## Pd3TiZn6Zr2 (Imm2)
AM05 results
remark: doubtful: it includes the strain energy of another functional's geometry
formation energy referenced to the F-43m phases of TiPdZn2 and ZrPdZn2: -0.419 meV atom⁻¹

## chalcopyrite BeGeN2, ε_biax = +1.6% in the (001) plane
r2SCAN results
cell parameter a: 4.249 Å
c: 8.332 Å
mass density: 4.841 g cm⁻³
mean NN distance: 1.809 Å
shortest center-to-vertex distance in the N coordination polyhedron: 1.789 Å
longest N bond length in the first coordination shell: 1.869 Å

## AlCu2InPt2Ti2 (P-4m2)
rMS-RPBEl results
ΔHf: -0.66 eV per atom

## B20 RuGe (P213), -1% uniaxial strain along [111]
PET-OMat-S (machine-learned potential) results
remark: without LO-TO splitting
highest optical phonon frequency at Γ: 292 cm^-1

## MgZn3Zr4Rh4 (I4mm)
r²SCAN+rVV10 results
N(E) within ~0.4 eV of EF: 0.581 states/eV per atom

## CdZnSSe (P3m1), -2.4% biaxial strain in the (0001) plane
PBEsol results
lowest Γ-point phonon frequency excluding acoustic modes (imaginary reported as negative): 25.34 cm^-1

## CoCr3 (Pmmm)
r2SCAN results
N(E) within ~0.2 eV of EF: 1.008 states/eV per atom
average electron speed at the Fermi level: 3.308 10⁵ m/s

## Pt5TeY (P4/mmm)
WC results
ΔHf: -0.53 eV per atom